Simulation summary

crystal	symmetry	system	method	remark	result
orthorhombic FeMg3B8	Cmmm	+1.5% biaxial strain in (001), no Poisson relaxation	DFT (r2SCAN)	doubtful	strain energy 5.081 meV atom⁻¹; average in-plane stress (tensile positive) 5.927 GPa
Ca3GeS	Pnma	-	r2SCAN+SOC	doubtful: it includes the strain energy of another functional's geometry	energy relative to the Imma phase -64.90 meV atom⁻¹
trigonal C3Si5	P3m1	-	DFT (r2SCAN)	-	D_calc 3.003 g cm⁻³; average nearest-neighbor distance 1.901 Å; length of lattice vector a 3.188 Å; cell parameter along the c axis 11.08 Å; mean bond length between the C site and its 4 nearest neighbours 1.926 Å
monoclinic Pd3CoSi4	Pm	-	MACE-MPA-0 (machine-learned potential)	-	ΔE_f -0.5 eV per atom
cubic AuLi3O	Pm-3m	-	PW91	-	ν_H 0.241; aggregate compressional wave velocity V_P 3.932 km/s; v_t (polycrystal) 2.295 km/s; θ_D from the mean sound velocity 326.7 K
trigonal HfSSe	P3m1	-	GW (G₀W₀@PBE)	-	calculated band gap E_g 1.2 eV
orthorhombic VZr2HfN4	Pmm2	nonmagnetic calculation	DFT (PBEsol)	-	density of states N(E) averaged over approximately E_F ± 0.4 eV 0.497 states/eV per atom
Rb4PdPtC4	C2/m	+4.5% shear strain between [010] and [100]	DFT (PBE)	-	calculated minimum vertical band gap 1.287 eV